First-principles data

1. ordered Zr0.75Ti0.25N in I4/mmm, neutral H in an interstitial position, 32-atom cell, from the pure elements: PET-OMat-S (machine-learned potential) ΔEf 1.5 eV
2. AgZn5 in P-62m, neutral antisite Zn on the Ag sublattice, 36-atom cell, Zn-rich: DFT (PBEsol) ΔEf 0.2 eV